Simulation summary

Crystal & Theory & Result \\
\hline
Hf$_5$Ge$_3$ contact to Si(001) & r2SCAN meta-GGA & interface energy per unit area 0.656 J m⁻² \\
Fm-3m Co(100) on F-43m ZnSe(100) & r2SCAN+rVV10 & closest atomic contact across the interface 2.35 Å; interface dipole Δ -1.87 eV \\